crystal  symmetry  case  theory  remark  result
HfFe5S6  P-31m  -  PBEsol  not the ground state  electronic density of states near the Fermi level (within about 0.4 eV) 0.858 states/eV per atom; DOS spin polarization near E_F -24.62 %; frequency of the highest optical mode at Γ in the computed cell 399.0 cm^-1; largest single-site spin moment (m_max) 2.528 Bohr magnetons
TiTaSe  P4/nmm, #129  -  LDA  -  electronic density of states near the Fermi level (within about 0.4 eV) 0.624 states/eV per atom
ordered Cd0.75Hg0.25TlCl  I-42m, #121  -  HSE06  -  electronic density of states near the Fermi level (within about 0.4 eV) 0.092 states/eV per atom; mixing enthalpy with respect to P4/nmm HgTlCl and P4/nmm CdTlCl -2.459 meV per atom
ordered Ta0.5Nb0.5W0.5Mo0.5  I4/mmm, #139  -  r2SCAN  -  electronic density of states near the Fermi level (within about 0.4 eV) 0.716 states/eV per atom; frequency of the highest optical mode at Γ in the computed cell 248.4 cm^-1; mixing enthalpy with respect to P4/mmm Ta2WMo and P4/mmm Nb2WMo -0.428 meV per atom
Eu2O2S  P-3m1, #164  -  BEEF-vdW  -  electronic density of states near the Fermi level (within about 0.4 eV) 1.736 states/eV per atom; DOS spin polarization near E_F 99.57 %; largest single-site spin moment (m_max) 6.119 Bohr magnetons
TiNi2Al3  P4/mmm, #123  -  LDA  -  electronic density of states near the Fermi level (within about 0.4 eV) 0.573 states/eV per atom
indium(I) sulfide  P-3m1, #164  -  LDA  doubtful  electronic density of states near the Fermi level (within about 0.4 eV) 0.323 states/eV per atom
ZrTiMo2S8  Cm  -  GFN1-xTB (tight binding)  doubtful: it relaxed to a cell whose proportions differ from the given one's by over 8%  electronic density of states near the Fermi level (within about 0.4 eV) 0.706 states/eV per atom; G_H 17.14 GPa; isotropic Young's modulus in the Voigt–Reuss–Hill (VRH) scheme 46.04 GPa; frequency of the highest optical mode at Γ in the computed cell 355.8 cm^-1; mixing enthalpy with respect to Pm TiMoS4 and Pm ZrMoS4 -5.472 meV per atom; Poisson's ratio from the Hill-averaged bulk and shear moduli 0.343
BaCa5Ga2O2  I4/mmm  -  AM05  -  electronic density of states near the Fermi level (within about 0.4 eV) 0.464 states/eV per atom
Nb4C2SeSTe2  Cm  -  TPSS  -  electronic density of states near the Fermi level (within about 0.4 eV) 0.271 states/eV per atom
SrCo2Al9  P6/mmm, #191  -  PBEsol  -  electronic density of states near the Fermi level (within about 0.4 eV) 0.220 states/eV per atom; G_H 62.28 GPa; isotropic Young's modulus in the Voigt–Reuss–Hill (VRH) scheme 151.4 GPa; elastic constant C11 165.8 GPa; elastic constant C12 58.65 GPa; elastic constant C13 47.44 GPa
Ag3AsO4  P-43n  +2% biaxial strain in the (001) plane  LDA  -  electronic density of states near the Fermi level (within about 0.4 eV) 0.317 states/eV per atom